Computed values

Calculations on a substitutional Al impurity (AlB) in γ-orthorhombic B (4g site at (0.33, 0.98, 0)) with HSE06 yield a charge-state transition level (2+/+) referenced to the VBM of 0.50 eV, a charge-state transition level (2+/+) under the CBM of 1.71 eV, a charge-state transition level (+/0) referenced to the VBM of 0.81 eV and a charge-state transition level (+/0) under the CBM of 1.41 eV.
Calculations on a La-for-Ba substitution (LaBa) in triclinic Ba(AsF6)F (No. 2) with HSE06 yield a charge-state transition level (+/-) referenced to the VBM of 4.24 eV and a charge-state transition level (+/-) under the CBM of 2.15 eV.